Computed values

Task: estimate the PET-MAD-S 1.6+D3(BJ) (machine-learned potential) result for hexagonal Li2SrHfGe2 (P-62m, No. 189).
Answer: arithmetic mean of the Voigt and Reuss shear moduli 45.69 GPa, Young's modulus (Voigt–Reuss–Hill average) 108.3 GPa, C11 104.0 GPa, C12 27.06 GPa, C13 34.44 GPa and C33 119.5 GPa

Task: estimate the SevenNet-0 (machine-learned potential) result for a nanosheet of NbSe2 (niobium diselenide) (+1.2% biaxial strain in its plane).
Answer: ΔE vs. the undeformed cell 3.068 meV atom⁻¹ and mean in-plane 2D stress (positive = tensile) 1.164 N/m